At the PBEsol ΔSCF on r²SCAN+rVV10 geometries level, a surface Hf atom (bonded to 5 F and 2 O; 1.7 Å below the adsorbate-free surface's top heavy atom) beside reacted XeF2 (split into Xe (with no bond to the surface) and 2 × F (on Hf)) on amorphous HfO2 with 6.7 F per nm² (coverage 0.84 per nm²) (remark: its lab check passed, but had no case like this; one small patch, and a learned potential made the glass; the surface is metastable, as it has a lower form; its calibration, in a metal, may not carry over; other products may be lower; less sure for a transition metal in a compound) shows a Hf 4f7/2 binding energy (referenced to the vacuum level of the adsorbate-free surface, calibrated to one measured line) of 23.54 eV.